crystal; space group; case; theory; result
ordered W₀.₅Mo₀.₅O₃; P4/nmm; +1.5% biaxial strain in the (001) plane; DFT (PBEsol); "energy relative to the unstrained cell 8.110 meV/atom; mean in-plane stress, positive in tension 6.486 GPa"
Sc₃RuIr₂P₃; Amm2; -2% biaxial strain in the (010) plane; PET-OMAD-S (machine-learned potential); "energy relative to the unstrained cell 13.04 meV/atom; mean in-plane stress, positive in tension -7.281 GPa"
GeScSbTe₄; R3m; -0.8% biaxial strain in the (0001) plane; DFT-LDA; "energy relative to the unstrained cell 0.990 meV/atom; mean in-plane stress, positive in tension -0.641 GPa"
thiospinel Co₃S₄; -; +0.75% uniaxial strain along [001]; MACE-MPA-0 (machine-learned potential); "energy relative to the unstrained cell 0.396 meV/atom; uniaxial stress, positive in tension 1.187 GPa"
RbZn₄As₃; P4/mmm; -0.8% uniaxial strain along [110]; DFT (PBEsol); "energy relative to the unstrained cell 0.204 meV/atom; uniaxial stress, positive in tension -0.317 GPa"
ordered In₀.₂₅Ga₀.₆₂₅Al₀.₁₂₅N; Cm; +3% biaxial strain in the (100) plane; GFN1-xTB (tight binding); "energy relative to the unstrained cell 13.58 meV/atom; mean in-plane stress, positive in tension 5.020 GPa"
B31 NiSi; -; +4.5% shear strain between [010] and [100]; PET-MAD-S 1.6 (machine-learned potential); "energy relative to the unstrained cell 9.511 meV/atom; shear stress 5.690 GPa"
WMoS3Te; P3m1; -1.5% biaxial strain in the (0001) plane; PBE+D3(BJ); "energy relative to the unstrained cell 7.355 meV/atom; mean in-plane stress, positive in tension -4.094 GPa"
Na₆SiWO₈; P2; +1% biaxial strain in the (100) plane, other dimensions held; DFT (PBEsol); "energy relative to the unstrained cell 1.078 meV/atom; mean in-plane stress, positive in tension 1.437 GPa"
InNbO₂S₂; P2₁; -0.8% biaxial strain in the (001) plane; DFT (PBEsol); "energy relative to the unstrained cell 1.209 meV/atom; mean in-plane stress, positive in tension -1.321 GPa"
GaAlO₃; Cm; -2.25% biaxial strain in the (100) plane, other dimensions held; DFT (PBEsol); "energy relative to the unstrained cell 14.97 meV/atom; mean in-plane stress, positive in tension -10.70 GPa"
Mg₂ZnO₃; P3̄m1; +1.6% uniaxial strain along [0001], other dimensions held; PET-OMat-S+D3(BJ) (machine-learned potential); "energy relative to the unstrained cell 2.511 meV/atom; uniaxial stress, positive in tension 5.192 GPa"
In₃P₂As; P3m1; -1.5% biaxial strain in the (0001) plane; GFN1-xTB (tight binding); "energy relative to the unstrained cell 4.074 meV/atom; mean in-plane stress, positive in tension -1.634 GPa"
RuOCl₂; -; two-dimensional crystal, +2% biaxial strain in its plane; PET-MAD-S 1.6 (machine-learned potential); "energy relative to the unstrained cell 12.35 meV/atom; mean in-plane stress, positive in tension 2.946 N/m"
CoPt₂NiSi₄; Pm; -3% uniaxial strain along [001]; MACE-MPA-0 (machine-learned potential); "energy relative to the unstrained cell 5.843 meV/atom; uniaxial stress, positive in tension -4.536 GPa"
Pb3Ti2SnO9; Pm; -1.6% uniaxial strain along [010]; MACE-MPA-0 (machine-learned potential); "energy relative to the unstrained cell 1.337 meV/atom; uniaxial stress, positive in tension -1.797 GPa"
GeSi₂O₆; C2; +2% biaxial strain in the (001) plane; SevenNet-l3i5 (machine-learned potential); "energy relative to the unstrained cell 2.451 meV/atom; mean in-plane stress, positive in tension 1.399 GPa"
Fe2CoNi; Pmma; +3% biaxial strain in the (010) plane, other dimensions held; SevenNet-l3i5 (machine-learned potential); "energy relative to the unstrained cell 31.83 meV/atom; mean in-plane stress, positive in tension 14.49 GPa"
33R-SiC; -; -3% uniaxial strain along [11-20]; MEAM (force field); "energy relative to the unstrained cell 10.73 meV/atom; uniaxial stress, positive in tension -11.07 GPa"
ordered Sn₀.₁Si₀.₄Ge₀.₅; I4̄m2; +1% uniaxial strain along [001]; DFT (PBEsol); "energy relative to the unstrained cell 0.637 meV/atom; uniaxial stress, positive in tension 0.969 GPa"
K₂Zn₆O₇; P4₂/mnm; +1.5% biaxial strain in the (100) plane, other dimensions held; r2SCAN meta-GGA; "energy relative to the unstrained cell 1.640 meV/atom; mean in-plane stress, positive in tension 2.765 GPa"
PtAu; P6̄m2; +2.25% biaxial strain in the (0001) plane; PET-OMAD-S (machine-learned potential); "energy relative to the unstrained cell 14.44 meV/atom; mean in-plane stress, positive in tension 5.862 GPa"
LaY₄N₅; R3̄m; +2% biaxial strain in the (0001) plane, other dimensions held; PET-MAD-S 1.6 (machine-learned potential); "energy relative to the unstrained cell 13.48 meV/atom; mean in-plane stress, positive in tension 6.758 GPa"
FeCoB₂; Pmn2₁; -1.5% biaxial strain in the (010) plane; MACE-MPA-0 (machine-learned potential); "energy relative to the unstrained cell 5.313 meV/atom; mean in-plane stress, positive in tension -7.529 GPa"